* polar orthorhombic (Pca21) ZrO2 with Si on 3.12% of the cation sites, stress-free, one quasi-random Zr31SiO64 cell: r2SCAN+rVV10 volume per cation site 33.81 Å³, mean polar displacement of the anions from their fluorite sites 0.256 Å
* Gd-doped wurtzite Al<sub>0.75</sub>Sc<sub>0.25</sub>N with Gd on 2.08% of cation sites, zero pressure, one Al<sub>35</sub>Sc<sub>12</sub>GdN<sub>48</sub> SQS: r2SCAN+rVV10 volume per cation site 22.72 Å³, c/a ratio 1.553, mean internal parameter u 0.3909
* polar orthorhombic (Pca21) ZrO2 with Ge on 6.25% of the cation sites and uncompensated vacancies on 1.56% of the O sites, stress-free, one quasi-random Zr30Ge2O63 cell, uniform polarization reversal through the tetragonal structure: r2SCAN+rVV10 volume per cation site (at the transition state) 33.99 Å³, calculated band gap (at the transition state) 3.3 eV
* polar orthorhombic (Pca21) HfO2 with Al on 3.12% of the cation sites and Nb on 3.12% of the cation sites, stress-free, one quasi-random Hf30AlNbO64 cell, uniform polarization reversal through the tetragonal structure: r2SCAN+rVV10 (remark: the tetragonal structure is distorted) volume per cation site (at the transition state) 33.24 Å³, calculated band gap (at the transition state) 3.8 eV
* charge-compensated Be-doped tetragonal ZrO<sub>2</sub> (P42/nmc) with Be on 3.12% of cation sites and vacancies on 1.56% of O sites, in-plane cell vectors of the polar phase's (001) plane scaled by -2% biaxial strain, own orientation of lowest energy, one special quasi-random Zr<sub>31</sub>BeO<sub>63</sub> cell: r2SCAN+rVV10 volume per cation site 32.84 Å³, mean in-plane stress (positive if tensile) -5.9 GPa
* polar orthorhombic (Pca21) Hf0.5Zr0.5O2 with Y on 6.25% of the cation sites and compensating vacancies on 1.56% of the O sites, (111) film at +3% biaxial strain, one quasi-random Hf15Zr15Y2O63 cell, uniform polarization reversal with oxygen crossing the cation planes, through Pbcm: r2SCAN+rVV10 volume per cation site (at the transition state) 34.47 Å³, calculated band gap (at the transition state) 3.9 eV
* oxygen-doped wurtzite Al<sub>0.75</sub>Sc<sub>0.25</sub>N (6.25% of the anion sites) with 2.08% compensating cation vacancies, (0001) film, ε<sub>xx</sub> = ε<sub>yy</sub> = -2%, single SQS cell (Al<sub>35</sub>Sc<sub>12</sub>N<sub>45</sub>O<sub>3</sub>): r2SCAN+rVV10 volume per cation site 21.97 Å³, c/a ratio 1.613, mean internal parameter u 0.3850, mean in-plane stress (positive if tensile) -7.4 GPa
* rock salt Al0.75Sc0.25N with La on 4.17% of the cation sites, stress-free, one quasi-random Al34Sc12La2N48 cell: r2SCAN+rVV10 volume per cation site 19.17 Å³
* wurtzite Zn0.67Mg0.33O with Li on 8.33% of the cation sites and compensating vacancies on 4.17% of the O sites, stress-free, one quasi-random Zn28Mg16Li4O46 cell: r2SCAN+rVV10 volume per cation site 23.54 Å³, c/a ratio 1.582, mean internal parameter u 0.3891
* (Zn, Ti)-codoped w-AlN with Zn on 16.7% and Ti on 16.7% of cation sites, (0001) film, ε<sub>xx</sub> = ε<sub>yy</sub> = +2%, single SQS cell (Al<sub>32</sub>Zn<sub>8</sub>Ti<sub>8</sub>N<sub>48</sub>): r2SCAN+rVV10 volume per cation site 22.28 Å³, c/a ratio 1.531, mean internal parameter u 0.3911, mean in-plane stress (positive if tensile) 7.1 GPa
* polar Pca2₁ HfO<sub>2</sub> containing Y on 6.25% of cation sites together with compensating O-site vacancies on 1.56% of O sites, (111) film, ε<sub>xx</sub> = ε<sub>yy</sub> = -1%, single SQS cell (Hf<sub>30</sub>Y<sub>2</sub>O<sub>63</sub>): r2SCAN+rVV10 volume per cation site 33.13 Å³, mean polar displacement of the anions from their fluorite sites 0.278 Å, mean in-plane stress (positive if tensile) -3.8 GPa
* polar orthorhombic (Pca21) Hf0.5Zr0.5O2 with Y on 12.5% of the cation sites and compensating vacancies on 3.12% of the O sites, stress-free, one quasi-random Hf14Zr14Y4O62 cell: r2SCAN+rVV10 volume per cation site 34.20 Å³, mean polar displacement of the anions from their fluorite sites 0.235 Å